Simulation summary

According to r²SCAN+rVV10, an O atom (bonded to Mo, and to Co of the surface) of intact adsorbed MoO2Cl2 on bare Co(0001) surface (θ = 1.19 nm⁻²) (remark: partly dissociated, with a bond stretched by over 18%; at best metastable, as a reacted form is lower) has an O–Mo bond length of 1.75 Å, a d(O–Co_surf) of 2.05 Å and a Δz above the uppermost heavy atom of the adsorbate-free surface of 2.2 Å. According to r²SCAN, an O atom (bonded to 3 Ga; 2.92 Å from the defect) at interstitial H (charge -1; as H on metal; nearest metals Ga at 1.7 Å, In at 2.0 Å, Ga at 3.1 Å, Ga at 3.2 Å and Ga at 3.2 Å) in amorphous InGaO_x (In/Ga = 1/5) (remark: not checked against measurements; a learned potential made the glass; usually not the lowest form at this charge; includes a lasting rearrangement of the glass; without the cell's charged background, about 0.2 eV higher per unit of positive charge; with the core hole its sign may differ) has an initial-state O 1s core-level binding energy shift relative to the O average in the defect-free film of 0.08 eV and an O 1s binding energy shift in the initial-state approximation, relative to the same atom without the defect of -0.03 eV. According to transition-state theory on rev-vdW-DF2//r²SCAN+rVV10, the reaction TiCl4 → TiCl3* + Cl* at a full inhibitor layer of acetic acid (bound by AcOH → C2H3O2* + ½ H2; 7.6 per nm²) on pristine Ru(0001) (1.57 nm² supercell, gas pressure 10 Pa) (remark: not checked against measurements; the adsorbed precursor is ionized, so this holds only at about one per cell; the inhibitors move aside, over an unknown barrier; the product can fall back, so it assumes a further step that takes 1 s; with estimated vibrations) has a log10 of the net turnover frequency in s⁻¹ at 150 °C, neglecting competing reactions of -23.0, a log10 of the net turnover frequency in s⁻¹ at 250 °C, neglecting competing reactions of -21.0 and a log10 of the net turnover frequency in s⁻¹ at 350 °C, neglecting competing reactions of -19.6. According to DD-RSH-CAM, H in an interstitial position in In3AlAs4 (space group P-43m) (ordered phase of the alloy) (remark: a lower state may be missing; this method missed its lab check) has a highest stable charge state of 1 e and a lowest stable defect charge state of -1 e. According to HSE, Ca/Zr co-substituted wurtzite GaN with cation-site fractions of 4.17% Ca and 4.17% Zr (zero pressure, one Ga44Ca2Zr2N48 SQS, single-domain state) (remark: not checked against measurements) has an elastic stiffness constant C11 of 331 GPa, an elastic stiffness constant C12 of 133 GPa, an elastic stiffness constant C13 of 105 GPa, an elastic stiffness constant C33 of 340 GPa and an elastic stiffness constant C44 of 90 GPa. At the r²SCAN with HSE06 band edges level, a P substitutional on O in α-quartz GeO2 (chemical potentials referenced to the elemental phases) (remark: not checked against measurements) shows a defect formation energy with E_F halfway between the VBM and CBM of 4.31 eV and a defect charge state q (E_F at midgap) of 1 e. At the PBEsol ΔSCF on r²SCAN+rVV10 geometries level, a C atom (in C5H8O2; bonded to O and 2 C, and to C of the surface) of reacted acetylacetone (enol) (turned into C6H11O2 (with CH3 from the slab, on Si)) on (101) surface of α-cristobalite SiO2 bearing 2.4 trimethylsiloxy and 2.4 OH groups per square nanometer (θ = 0.61 nm⁻²) (remark: not checked against measurements; one of several forms of this termination; other products may be lower) shows a ΔE_b(C 1s) relative to the C site in an isolated Hacac molecule bonded to O and 2 C (non-H neighbors at 1.31, 1.38 and 1.49 Å) of -1.35 eV. According to B3LYP-D4/C-PCM, the HF-promoted aqueous-phase hydrolysis of the Si-O linkage in the Si(OH)3-OSi(OH)3 cluster representing SiO2 (extra explicit waters: 3, etchant: 1 M, mechanism: associative) (remark: this method missed its lab check) has a Gibbs free energy at 25 °C of the upper point relative to the lower point (points taken from the ωB97M-V barrier) of 81.2 kJ/mol. According to r²SCAN, Lu6Ni2Ga (space group Immm) (relaxed using the r2SCAN functional, a the shortest axis and c the longest) has an average carrier speed at the Fermi level of 2.28 ×10⁵ m/s. According to ωB97M-V//ωB97X-D3(BJ), gaseous PO2F (name: fluorodioxophosphorus) has an O 2p character of the vertically ionized orbital of 93 %, a F 2p character of the vertically ionized orbital of 4 % and a hole-orbital RMS radius (vertical ionisation) of 1.6 Å. According to r²SCAN+rVV10//rev-vdW-DF2, NH2* + O* -> NH* + OH* on Ir (211) (remark: not checked against measurements) has a reaction energy with each species adsorbed separately of 0.38 eV. At the r²SCAN level, an O vacancy in amorphous Ga-Zn oxide (Ga:Zn = 1:2) (156-atom sample no. 5) (remark: a learned potential made the glass; not checked against measurements; the RPA puts such levels lower in energy) shows a trap depth below E_C of the (+2/0) level, with the energetically preferred site taken for each charge of -0.01 eV. At the r²SCAN level, an O atom (bonded to 2 Ga and 1 Zn; 2.94 Å from the defect) at an O vacancy (charge 0; the missing O was bonded to 1 Ga and 2 Zn; nearest metals Zn at 1.6 Å, Ga at 1.7 Å, Zn at 1.8 Å, Zn at 2.7 Å and Zn at 3.3 Å) in glassy InGaZnO4 (remark: not checked against measurements; a learned potential made the glass; with the core hole its sign may differ) shows an initial-state O 1s core-level binding energy shift relative to the O average in the defect-free film of 0.19 eV and an O 1s binding energy shift in the initial-state approximation, relative to the same atom without the defect of -0.18 eV. At the rev-vdW-DF2//r²SCAN+rVV10 level, tricarbonyl(cycloheptatriene)molybdenum adsorbed on a full inhibitor layer of trimethoxy(propyl)silane (bound by Si(nPr)(OMe)3 → SiC5H13O2* + CH2O* + ½ H2; 2.0 per nm²) on pristine W(110) (surface cell area 1.48 nm²) (remark: not checked against measurements) shows a molecular adsorption energy (negative if bound) of -0.77 eV. According to r²SCAN-D4//ωB97X-D3(BJ), the gas-phase ligand exchange Ni(CH2CHCH2)Cp + AlI3 → NiCpI + Al(CH2CHCH2)I2 (remark: not checked against measurements; spin-contaminated) has a TS enthalpy at 298 K relative to separated reactants (singlet pathway, step 1 of 2) of -15.0 kJ/mol. According to rev-vdW-DF2 with HSE06 band edges, F in an interstitial position in diamond (C) (chemical potentials referenced to the elemental phases) (remark: a lower state may be missing; not checked against measurements) has a defect formation energy with E_F halfway between the VBM and CBM of 10.65 eV and a defect charge state q (E_F at midgap) of 1 e. At the r²SCAN with HSE06 band edges level, Cu in an interstitial position in rhombohedral YOF (space group R-3m) (remark: a lower state may be missing; the carriers may be the host's own; a charge may not be stable; a further charge may be stable) shows a highest stable charge state of 3 e. According to HSE06 ΔSCF on r²SCAN geometries, a complex of an Al monovacancy and H in an interstitial position in AlN (charge -2, atom: N with 3 Al at 1.79 to 1.80 Å, 2.1 Å from the defect) (remark: such values missed their lab check) has a change in nitrogen 1s binding energy from its perfect-crystal value of -2.58 eV. According to B2GP-PLYP-D3(BJ)//ωB97X-D3(BJ), the gas-phase dissociative electron attachment e⁻ + BHCl2 → BCl2⁻ + H (remark: not checked against measurements) has a 0 K thermochemical threshold energy of 3.16 eV. At the r²SCAN + a Boltzmann size-effect model level, VIr3 (space group Pm-3m) ((111) top surface, current along [10-1], single crystal with fully diffuse surfaces) (remark: not checked against measurements; its bulk resistivity comes from a calculation that missed its lab check) shows an electrical resistivity as a 5 nm thin film at 295 K of 21.8 uOhm cm, an electrical resistivity as a 10 nm thin film at 295 K of 16.4 uOhm cm and an electrical resistivity as a 20 nm thin film at 295 K of 13.5 uOhm cm. At the HSE06 ΔSCF on r²SCAN+rVV10 geometries level, an O atom (bonded to Mo, and to Mg of the surface; O-Mo 1.72 Å, O-surface Mg 2.13 Å) of intact adsorbed MoO2Cl2 on bare (100) face of MgO (θ = 0.71 nm⁻²) (remark: not checked against measurements; a bond of the surface opens; less sure, as electrons probably drifted into a level that the hole pulls down) shows an O 1s binding energy minus that of O bonded to Mo in gaseous MoO2Cl2 of -3.07 eV. According to HISS, Si dangling bond with two Si and one O back bonds near the interface of Si(001) with a HfO2/SiO2 stack (0.5 Å into the Si from interface 4, the lower (001) face of Si against SiO2, Fermi level at the VBM of Si, against H2 molecules) (remark: one site in one model; not checked against measurements) has a defect formation energy with the hydrogen-passivated site as the starting structure, charge +1 of 1.09 eV, a defect formation energy with the hydrogen-passivated site as the starting structure, charge 0 of 1.44 eV and a defect formation energy with the hydrogen-passivated site as the starting structure, charge -1 of 2.89 eV. At the r²SCAN+rVV10 level, an unsupported 7-cation-layer Hf0.5Zr0.5O2 (-101) slab cleaved from the monoclinic P21/c phase (Hf/Zr/Hf/Zr plane sequence, bare faces) (remark: not checked against measurements) shows a layer-averaged cation Bader charge (cation layer 1 from the surface, mean of top and bottom) of 2.58 e, a layer-averaged cation Bader charge (cation layer 2 from the surface, mean of top and bottom) of 2.65 e, a layer-averaged cation Bader charge (cation layer 3 from the surface, mean of top and bottom) of 2.66 e and a layer-averaged cation Bader charge (cation layer 4 from the surface, mean of top and bottom) of 2.67 e. According to ωB97M-V//ωB97X-D3(BJ), dissociative electron capture by gaseous CuF(OH) to form the CuF⁻ anion and neutral OH (remark: not checked against measurements; the double hybrid and the other functionals disagree) has a 0 K thermochemical threshold energy of 1.60 eV.